Relaxed structures from a DFT study of Bi on Y's site in YAl3N4 (Cm)

They can include metastable forms and reference structures, such as a clean host or a free molecule. Learned potentials proposed many of the starting structures, and made any amorphous part.

A periodic cell (Al27BiN36Y8, charge +2), relaxed in DD-RSH-CAM with forces of up to 0.12 eV/Å left:
72
Lattice="0 -9.8123 0 9.1326 0 5.0285 -8.6343 -4.9061 5.0669" pbc="T T T"
N 0.147 -8.272 1.3
N 0.153 -4.908 1.318
N 0.146 -1.538 1.299
Al 1.913 -8.195 2.086
Al 1.858 -4.905 2.078
Al 1.912 -1.615 2.086
Al -1.336 -4.907 2.426
Al -1.379 -8.198 2.457
Al -1.38 -1.613 2.455
N -1.222 -9.813 3.43
N 4.731 -8.188 3.45
N -1.197 -6.561 3.397
N 4.711 -4.907 3.426
N -1.196 -3.251 3.395
N 4.729 -1.627 3.446
N 1.298 -8.18 3.912
N 1.292 -4.904 3.938
N 1.299 -1.63 3.914
N -4.634 -9.809 3.965
N -4.634 -6.525 3.985
N -4.632 -3.282 3.985
Al 0.4 -9.812 4.445
Al 0.415 -6.543 4.422
Al 0.415 -3.266 4.421
Al -5.518 -11.445 4.476
Al -5.519 -8.175 4.476
Al 6.307 -8.113 4.484
Al -5.478 -4.904 4.544
Al 6.317 -4.904 4.452
Al 6.306 -1.696 4.482
Y 3.209 -8.16 5.046
Y -2.684 -6.536 5.045
Y 3.211 -4.906 5.036
Y -2.681 -3.276 5.044
Y 3.212 -1.649 5.048
Y -2.711 -9.815 5.059
Y -8.621 -8.178 5.06
N -2.568 -11.461 6.385
N 3.343 -9.81 6.365
N -2.568 -8.166 6.384
N 3.331 -6.521 6.411
N -2.538 -4.906 6.417
N 3.33 -3.29 6.411
N -5.831 -11.46 6.522
N 0.101 -9.811 6.499
N -5.831 -8.162 6.523
N 6.019 -8.173 6.49
N 0.113 -6.542 6.509
N -5.785 -4.905 6.538
N 6.016 -4.903 6.499
N 0.114 -3.268 6.51
N 6.019 -1.635 6.487
Al -0.868 -11.439 7.13
Al 5.037 -9.809 7.124
Al -0.868 -8.184 7.13
Al 5.045 -6.52 7.138
Al -0.819 -4.905 7.071
Al 5.044 -3.288 7.138
Al 1.849 -13.03 7.484
Al -4.032 -11.452 7.508
Al 1.874 -9.813 7.483
Al -4.032 -8.176 7.507
Al 1.851 -6.596 7.482
Al -4.02 -4.906 7.519
N 1.989 -11.439 8.491
N 1.988 -8.187 8.491
N 1.939 -4.907 8.581
N -1.407 -11.439 9.013
N -1.406 -8.18 9.014
N -1.351 -4.904 9.028
Y 0.511 -11.449 10.086
Bi 0.467 -4.903 10.072

A periodic cell (Al27BiN36Y8, charge +1, net moment 1 μB), relaxed in DD-RSH-CAM:
72
Lattice="0 -9.8123 0 9.1326 0 5.0285 -8.6343 -4.9061 5.0669" pbc="T T T"
N 0.147 -8.253 1.34
N 0.139 -4.907 1.299
N 0.149 -1.563 1.345
Al 1.887 -8.198 2.087
Al 1.841 -4.905 2.065
Al 1.89 -1.613 2.088
Al -1.337 -4.908 2.423
Al -1.367 -8.199 2.455
Al -1.366 -1.616 2.455
N -1.233 -9.814 3.447
N 4.694 -8.175 3.43
N -1.205 -6.554 3.401
N 4.703 -4.908 3.42
N -1.203 -3.262 3.401
N 4.694 -1.64 3.429
N 1.286 -8.181 3.934
N 1.283 -4.904 3.933
N 1.287 -1.629 3.937
N -4.641 -9.809 3.963
N -4.626 -6.538 3.973
N -4.624 -3.267 3.972
Al 0.401 -6.541 4.433
Al 6.314 -4.903 4.447
Al 0.402 -3.267 4.433
Al -5.525 -11.446 4.47
Al 0.388 -9.811 4.459
Al -5.526 -8.174 4.47
Al 6.284 -8.134 4.46
Al -5.479 -4.903 4.513
Al 6.284 -1.672 4.459
Y 3.203 -11.447 5.042
Y 3.201 -8.173 5.04
Y -2.689 -6.546 5.036
Y 3.207 -4.905 5.028
Y -2.688 -3.266 5.037
Y -2.722 -9.813 5.061
N -2.575 -11.457 6.39
N 3.341 -9.81 6.376
N -2.575 -8.169 6.39
N 3.341 -6.533 6.383
N -2.572 -4.907 6.381
N 3.342 -3.277 6.385
N -5.839 -11.455 6.515
N 0.093 -9.81 6.51
N -5.838 -8.168 6.516
N 6.015 -8.174 6.49
N 0.1 -6.536 6.509
N -5.792 -4.905 6.532
N 6.013 -4.904 6.495
N 0.1 -3.273 6.511
N 6.016 -1.633 6.488
Al -0.874 -11.444 7.134
Al 5.04 -9.809 7.122
Al -0.874 -8.177 7.134
Al 5.047 -6.53 7.125
Al -0.867 -4.904 7.089
Al 5.047 -3.278 7.126
Al -4.052 -11.45 7.5
Al 1.869 -9.813 7.492
Al -4.051 -8.178 7.5
Al 1.867 -6.571 7.481
Al -4.034 -4.907 7.509
Al 1.867 -3.242 7.481
N 1.987 -11.446 8.484
N 1.986 -8.18 8.485
N 2.046 -4.905 8.486
N -1.423 -11.444 9.012
N -1.423 -8.174 9.012
N -1.503 -4.902 8.976
Bi 0.456 -4.91 10.037
Y 0.502 -11.473 10.087
Y 0.502 -8.151 10.088

A periodic cell (Al27BiN36Y8), relaxed in DD-RSH-CAM:
72
Lattice="0 -9.8123 0 9.1326 0 5.0285 -8.6343 -4.9061 5.0669" pbc="T T T"
N 0.134 -4.91 1.29
N 0.163 -8.22 1.377
N 0.167 -1.609 1.393
Al 1.884 -8.198 2.093
Al 1.833 -4.906 2.059
Al 1.888 -1.617 2.099
Al -1.331 -4.909 2.428
Al -1.346 -8.194 2.459
Al -1.345 -1.626 2.463
N 4.661 -8.154 3.414
N -1.206 -6.546 3.414
N 4.704 -4.908 3.42
N -1.205 -3.275 3.418
N 4.662 -1.659 3.415
N -1.23 -9.815 3.459
N 1.283 -4.904 3.933
N -4.637 -9.808 3.965
N 1.283 -8.182 3.959
N -4.619 -6.552 3.962
N -4.618 -3.252 3.962
N 1.283 -1.629 3.966
Al 6.268 -8.157 4.432
Al 0.398 -6.54 4.449
Al 6.318 -4.903 4.446
Al 0.398 -3.27 4.45
Al 6.269 -1.647 4.433
Al -5.524 -11.444 4.466
Al 0.388 -9.811 4.473
Al -5.524 -8.174 4.467
Al -5.483 -4.903 4.484
Y -2.697 -13.067 5.032
Y 3.202 -11.436 5.044
Y 3.2 -8.183 5.041
Y -2.695 -6.555 5.029
Y 3.211 -4.904 5.026
Y -2.721 -9.811 5.065
Y -8.631 -8.134 5.064
N -2.593 -4.906 6.341
N -2.573 -11.45 6.397
N 3.351 -9.809 6.389
N -2.572 -8.172 6.396
N 3.358 -6.543 6.361
N 3.361 -3.265 6.363
N -5.836 -11.447 6.509
N 0.093 -9.809 6.522
N -5.832 -8.178 6.511
N 6.022 -8.175 6.494
N 0.095 -6.53 6.514
N -5.788 -4.907 6.535
N 6.019 -4.904 6.496
N 0.096 -3.276 6.517
N 6.024 -1.631 6.494
Al -0.871 -11.449 7.142
Al 5.054 -9.809 7.123
Al -0.871 -8.169 7.141
Al 5.054 -6.538 7.117
Al -0.906 -4.903 7.111
Al 5.055 -3.269 7.118
Al -4.062 -11.442 7.495
Al 1.874 -9.811 7.5
Al -4.06 -8.185 7.495
Al 1.891 -6.543 7.486
Al -4.016 -4.907 7.518
Al 1.892 -3.267 7.485
N 2.111 -4.903 8.434
N 1.992 -11.45 8.48
N 1.992 -8.172 8.482
N -1.625 -14.712 8.924
N -1.429 -11.449 9.013
N -1.43 -8.166 9.014
Bi 0.449 -4.919 10.035
Y 0.502 -11.493 10.09

A periodic cell (Al27BiN36Y8, charge -1, net moment 1 μB), relaxed in DD-RSH-CAM:
72
Lattice="0 -9.8123 0 9.1326 0 5.0285 -8.6343 -4.9061 5.0669" pbc="T T T"
Y 0.005 -6.658 0.005
Y 0.005 -3.154 0.003
N 0.126 -4.906 1.257
N 0.184 -8.259 1.426
N 0.185 -1.552 1.425
Al 1.815 -4.904 2.038
Al 1.883 -8.224 2.099
Al 1.884 -1.585 2.098
Al -1.318 -4.909 2.41
Al -1.32 -8.214 2.459
Al -1.318 -1.601 2.459
N 4.645 -8.137 3.418
N -1.198 -6.544 3.406
N 4.693 -4.908 3.423
N -1.196 -3.272 3.404
N 4.646 -1.677 3.419
N -1.242 -9.814 3.5
N 6.878 -9.808 3.787
N 1.284 -4.903 3.923
N -4.607 -13.057 3.964
N 1.287 -11.435 3.99
N -4.634 -9.809 3.97
N 1.288 -8.185 3.99
N -4.608 -6.562 3.966
Al 6.266 -8.15 4.425
Al 0.401 -6.542 4.442
Al 6.319 -4.904 4.449
Al 0.401 -3.266 4.441
Al 6.267 -1.657 4.424
Al -5.524 -11.443 4.472
Al 0.385 -9.81 4.494
Al -5.526 -8.177 4.473
Al -5.465 -4.904 4.506
Y -2.685 -13.053 5.015
Y -2.685 -6.567 5.016
Y 3.205 -4.906 5.032
Y 3.202 -11.437 5.052
Y -2.732 -9.814 5.087
Y 3.203 -8.186 5.053
N -2.605 -4.905 6.297
N -2.575 -11.457 6.409
N 3.357 -9.813 6.402
N -2.576 -8.168 6.408
N 3.359 -6.547 6.365
N 3.363 -3.264 6.365
N -5.836 -11.445 6.505
N 0.091 -9.81 6.541
N -5.835 -8.176 6.506
N 6.025 -8.179 6.499
N 0.086 -6.527 6.504
N 6.013 -4.905 6.499
N 0.088 -3.28 6.506
N 6.028 -1.629 6.496
N -5.746 -4.904 6.553
Al 5.061 -9.811 7.127
Al 5.056 -6.543 7.119
Al -0.931 -4.904 7.086
Al 5.058 -3.266 7.119
Al -0.874 -11.452 7.157
Al -0.874 -8.168 7.157
Al -4.075 -11.441 7.497
Al 1.877 -9.814 7.518
Al -4.074 -8.186 7.498
Al 1.889 -6.545 7.509
Al -3.974 -4.907 7.54
Al 1.893 -3.268 7.507
N 2.184 -4.906 8.403
N 2.003 -11.448 8.485
N 2.003 -8.18 8.483
N -1.44 -11.441 9.019
N -1.443 -8.178 9.019
Bi 0.401 -4.91 9.839

A periodic cell (Al27BiN36Y8, charge -2), relaxed in DD-RSH-CAM:
72
Lattice="0 -9.8123 0 9.1326 0 5.0285 -8.6343 -4.9061 5.0669" pbc="T T T"
Y 0.018 -6.753 0.029
N 0.125 -4.925 1.234
N 0.227 -1.501 1.409
N 0.261 -8.214 1.514
Al 1.808 -4.921 2.019
Al 1.935 -8.233 2.131
Al 1.915 -1.558 2.093
Al -1.296 -4.92 2.4
Al -1.268 -1.585 2.449
Al -1.262 -8.218 2.468
N 4.626 -8.101 3.442
N -1.196 -6.541 3.42
N 4.697 -4.922 3.425
N -1.167 -3.266 3.381
N 4.636 -1.735 3.43
N -1.223 -9.819 3.519
N 1.293 -4.916 3.916
N 1.301 -11.445 3.998
N -4.614 -9.815 3.974
N -4.623 -6.562 3.975
N -4.6 -3.248 3.961
N 1.321 -8.196 4.053
Al 6.279 -8.152 4.419
Al 0.407 -6.559 4.443
Al 6.33 -4.929 4.442
Al 0.418 -3.276 4.432
Al 6.284 -1.695 4.397
Al -5.513 -11.446 4.484
Al 0.408 -9.816 4.509
Al -5.523 -8.188 4.48
Al -5.466 -4.898 4.566
Y -2.697 -6.595 5
Y 3.21 -4.917 5.029
Y -2.67 -3.24 4.982
Y 3.213 -11.449 5.059
Y -2.718 -9.828 5.093
Y 3.226 -8.182 5.099
Y -8.627 -8.044 5.063
N -2.596 -4.911 6.217
N -2.56 -11.476 6.409
N 3.373 -9.833 6.418
N -2.571 -8.187 6.411
N 3.342 -6.527 6.403
N 3.366 -3.282 6.373
N -5.798 -11.435 6.498
N 0.103 -9.829 6.549
N -5.831 -8.189 6.497
N 6.032 -8.183 6.509
N 0.08 -6.542 6.481
N 6.017 -4.915 6.506
N 0.099 -3.298 6.504
N 6.052 -1.636 6.496
N -5.687 -4.905 6.583
Al -0.94 -4.929 7.035
Al 5.084 -9.819 7.131
Al 5.051 -6.541 7.134
Al 5.068 -3.275 7.118
Al -0.864 -11.468 7.169
Al -0.868 -8.185 7.16
Al -4.068 -11.443 7.495
Al 1.886 -9.83 7.536
Al -4.079 -8.211 7.495
Al 1.907 -3.275 7.529
Al 1.862 -6.535 7.556
Al -3.816 -4.911 7.623
N 2.018 -11.459 8.496
N 2.014 -8.197 8.488
N 2.172 -4.89 8.46
N -1.965 -4.912 8.718
N -1.436 -11.451 9.018
N -1.444 -8.224 9.009
Bi 0.292 -5.002 9.719

A periodic cell (Al27BiN36Y8, charge -3, net moment 1 μB), relaxed in DD-RSH-CAM with forces of up to 0.11 eV/Å left:
72
Lattice="0 -9.8123 0 9.1326 0 5.0285 -8.6343 -4.9061 5.0669" pbc="T T T"
N 0.095 -4.872 1.254
N 0.156 -1.564 1.354
N 0.208 -8.051 1.508
Al 1.807 -4.897 1.997
Al 1.868 -1.516 2.008
Al 1.894 -8.219 2.056
Al -1.321 -4.89 2.44
Al -1.275 -8.129 2.49
Al -1.286 -1.62 2.463
Al 5.111 -9.795 2.942
N 4.68 -7.968 3.411
N 4.705 -4.9 3.388
N 4.685 -1.827 3.401
N -1.182 -9.794 3.453
N -1.241 -6.477 3.532
N -1.206 -3.264 3.48
N 1.323 -4.9 3.886
N 1.314 -1.608 3.912
N -4.682 -9.799 3.979
N 1.346 -8.197 3.986
N -4.643 -6.506 4.02
N -4.619 -3.281 4.015
Al 0.438 -6.568 4.392
Al 6.327 -4.909 4.408
Al 0.441 -3.242 4.391
Al -5.506 -11.423 4.468
Al 0.426 -9.8 4.453
Al -5.516 -8.181 4.461
N 5.995 -9.801 4.639
Al 6.228 -7.978 4.618
Al -5.604 -4.887 4.576
Al 6.231 -1.819 4.581
Y -2.75 -9.812 4.938
Y 3.241 -8.169 5.037
Y 3.238 -4.904 5.009
Y 3.216 -1.637 4.999
Y -8.618 -11.581 5.063
Y -2.699 -3.324 5.124
Y -2.741 -6.482 5.153
N -2.542 -11.425 6.331
N -2.551 -8.209 6.334
N 3.409 -9.826 6.36
N 0.227 -6.612 6.358
N 3.396 -6.521 6.374
N 3.393 -3.27 6.36
N 0.217 -3.228 6.375
N -5.808 -11.404 6.47
N 0.143 -9.822 6.515
N -5.847 -8.167 6.467
N -5.833 -4.878 6.48
N 6.017 -4.897 6.535
N 6.072 -8.007 6.634
N -2.352 -4.897 6.582
N 6.077 -1.786 6.615
Al 5.262 -9.808 6.693
Al -0.551 -4.94 6.894
Al -0.847 -11.431 7.114
Al -0.845 -8.205 7.101
Al 5.059 -6.488 7.205
Al 5.06 -3.299 7.192
Al -4.069 -11.382 7.427
Al -4.081 -8.234 7.429
Al 1.966 -9.82 7.513
Al 1.921 -6.542 7.49
Al 1.929 -3.261 7.492
N 2.018 -8.169 8.449
N 2.037 -4.901 8.438
N 2.027 -11.458 8.463
N -1.433 -11.397 8.987
N -1.435 -8.24 8.974
Bi -0.059 -4.919 9.539
Y 0.5 -8.052 10.046

A periodic cell (Al27BiN36Y8, charge -4), relaxed in DD-RSH-CAM with forces of up to 0.28 eV/Å left:
72
Lattice="0 -9.8123 0 9.1326 0 5.0285 -8.6343 -4.9061 5.0669" pbc="T T T"
N 0.098 -4.897 1.231
N 0.294 -8.1 1.474
N 0.293 -1.709 1.486
Al 1.81 -4.894 1.976
Al 1.957 -8.202 2.094
Al 1.956 -1.589 2.098
Al -1.285 -4.898 2.449
Al -1.213 -8.167 2.453
Al -1.216 -1.633 2.455
Al 4.845 -9.804 2.764
N 4.655 -7.912 3.307
N 4.655 -1.883 3.313
N 4.711 -4.897 3.384
N -1.096 -9.805 3.453
N -1.181 -6.508 3.505
N -1.185 -3.289 3.505
N -4.651 -9.801 3.925
N 1.342 -4.894 3.881
N 1.419 -11.418 4.021
N 1.414 -8.178 4.016
N -4.647 -6.501 4.022
N -4.644 -3.288 4.025
Al -5.52 -11.414 4.45
Al 0.474 -6.565 4.417
Al 6.333 -4.894 4.394
Al 0.474 -3.225 4.413
Al 0.499 -9.8 4.482
Al -5.519 -8.189 4.45
Al 6.203 -8.025 4.489
Al 6.201 -1.765 4.498
N 5.592 -9.8 4.646
Al -5.602 -4.896 4.617
Y -2.708 -9.8 4.883
Y 3.346 -8.196 5.042
Y 9.119 -6.693 5.021
Y 3.246 -4.898 5.003
Y 3.349 -1.602 5.049
Y -2.708 -6.489 5.103
Y -2.705 -3.302 5.108
N -2.53 -11.382 6.293
N -2.529 -8.219 6.291
N -5.796 -11.38 6.436
N 3.349 -9.802 6.43
N -5.792 -8.222 6.436
N 0.202 -6.577 6.381
N 3.382 -6.516 6.385
N 3.379 -3.285 6.393
N 0.196 -3.216 6.376
N 0.14 -9.8 6.53
N -2.431 -4.899 6.525
N 6.025 -4.897 6.541
N -5.676 -4.897 6.613
N 6.083 -1.775 6.644
N 6.088 -8.023 6.655
Al 5.203 -9.801 6.79
Al -0.633 -4.895 6.942
Al -0.853 -11.41 7.104
Al -0.852 -8.189 7.104
Al 5.066 -6.495 7.197
Al 5.065 -3.301 7.201
Al -4.062 -11.328 7.379
Al -4.061 -8.276 7.381
Al 1.899 -9.802 7.523
Al 1.899 -6.526 7.508
Al 1.894 -3.27 7.51
N 1.995 -11.454 8.476
N 1.997 -8.151 8.476
N 1.959 -4.898 8.537
N -1.448 -11.376 8.96
N -1.451 -8.22 8.961
Bi -0.27 -4.891 9.516
Y 0.486 -8.005 10.087

A periodic cell (Al27BiN36Y8, charge -2, net moment 2 μB), relaxed in DD-RSH-CAM with forces of up to 0.11 eV/Å left:
72
Lattice="0 -9.8123 0 9.1326 0 5.0285 -8.6343 -4.9061 5.0669" pbc="T T T"
N 0.142 -4.913 1.241
N 0.288 -8.233 1.428
N 0.284 -1.596 1.427
Al 1.832 -4.913 2.021
Al 1.972 -8.238 2.106
Al 1.968 -1.588 2.105
Al -1.269 -8.237 2.413
Al -1.3 -4.916 2.396
Al -1.269 -1.594 2.414
N 4.614 -8.083 3.437
N -1.175 -6.561 3.378
N 4.711 -4.917 3.426
N -1.175 -3.27 3.379
N 4.614 -1.752 3.439
N -1.203 -9.82 3.476
N 6.612 -0.008 3.652
N 1.297 -4.913 3.911
N 1.313 -11.444 3.999
N -4.608 -9.818 3.964
N 1.316 -8.193 3.999
N -4.607 -6.57 3.976
N -4.606 -3.255 3.976
Al 6.249 -8.141 4.433
Al 0.414 -6.558 4.43
Al 6.331 -4.912 4.442
Al 0.414 -3.27 4.429
Al 6.247 -1.686 4.434
Al -5.507 -11.448 4.477
Al 0.417 -9.818 4.483
Al -5.508 -8.19 4.477
Al -5.482 -4.914 4.576
Bi 8.773 -9.812 4.886
Y -2.67 -6.592 4.988
Y 3.213 -4.913 5.024
Y -2.67 -3.242 4.991
Y -8.616 -11.578 5.06
Y 3.206 -11.465 5.088
Y -2.699 -9.823 5.067
Y 3.208 -8.178 5.089
Y -8.615 -8.059 5.06
N -2.572 -4.919 6.222
N -2.56 -11.461 6.397
N 3.365 -9.822 6.412
N -2.562 -8.186 6.397
N 3.338 -6.521 6.398
N 3.339 -3.309 6.401
N -5.794 -11.433 6.493
N 0.106 -9.821 6.54
N -5.794 -8.205 6.493
N 6.009 -8.169 6.504
N 0.091 -6.545 6.497
N 6.016 -4.914 6.503
N 0.091 -3.286 6.494
N 6.01 -1.658 6.503
N -5.667 -4.914 6.591
Al 5.075 -9.819 7.123
Al 5.044 -6.539 7.136
Al -0.921 -4.915 7.084
Al 5.045 -3.288 7.136
Al -0.863 -11.464 7.151
Al -0.865 -8.177 7.15
Al -4.061 -11.43 7.489
Al 1.885 -9.823 7.526
Al -4.062 -8.216 7.489
Al 1.878 -6.517 7.559
Al -3.8 -4.917 7.63
Al 1.877 -3.318 7.562
N 2.018 -11.455 8.487
N 2.017 -8.19 8.487
N 2.132 -4.919 8.538
N -1.435 -11.443 9.011
N -1.436 -8.192 9.012
